First-principles data

| Formula | Symmetry | Case | Method | Positron lifetime τv with a vacancy on the C site [ps] |
|---|---|---|---|---|
| antiperovskite Co₃SnC | Pm-3m, no. 221 | vacancy: C | two-component LDA, unrelaxed | 113 |